formula	case	theory	remark	result
bare GaAs (110) substrate	O atom (bonded to Ga and As of the surface) of adsorbed atomic O, coverage 0.74 per nm²	r2SCAN ΔSCF on r2SCAN+rVV10 geometries	its lab check passed, but had no case like this; a bond of the surface opens	BE(O 1s) relative to E_vac of the surface prior to adsorption (single-line experimental calibration) 534.79 eV
bare amorphous HfO2	O atom (in C5H7O2; bonded to C, and to Hf of the surface; one of 2 alike) of reacted acetylacetone (enol) (split into C5H7O2 (on Hf) and H (on O)), coverage 0.84 per nm²	r2SCAN ΔSCF on r2SCAN+rVV10 geometries	its lab check passed, but had no case like this; one small patch, and a learned potential made the glass; other products may be lower	BE(O 1s) relative to E_vac of the surface prior to adsorption (single-line experimental calibration) 537.61 eV; E_B(O 1s) − E_B(substrate O 1s) 2.00 eV; initial-state contribution to the substrate-referenced oxygen 1s binding-energy shift 1.29 eV; O 1s core-level shift from the substrate line (final-state part only) 0.71 eV
bare a-Al2O3 surface	surface O atom (bonded to 2 Al, and to Si of the adsorbate; 0.1 Å above the adsorbate-free surface's top heavy atom) beside reacted SiMe3Cl (split into C3H9Si (on O) and Cl (on Al)), coverage 0.90 per nm²	PBEsol ΔSCF on r2SCAN+rVV10 geometries	its lab check passed, but had no case like this; one small patch, and a learned potential made the glass; other products may be lower	BE(O 1s) relative to E_vac of the surface prior to adsorption (single-line experimental calibration) 537.73 eV; E_B(O 1s) − E_B(substrate O 1s) 0.84 eV
bare anatase TiO2(101)	surface O atom (bonded to 2 Ti, and to O of the adsorbate; 0.1 Å above the adsorbate-free surface's top heavy atom) beside adsorbed atomic O, coverage 0.86 per nm²	r2SCAN ΔSCF on r2SCAN+rVV10 geometries	-	BE(O 1s) relative to E_vac of the surface prior to adsorption (single-line experimental calibration) 538.07 eV; E_B(O 1s) − E_B(substrate O 1s) 2.49 eV; initial-state contribution to the substrate-referenced oxygen 1s binding-energy shift 2.03 eV; O 1s core-level shift from the substrate line (final-state part only) 0.46 eV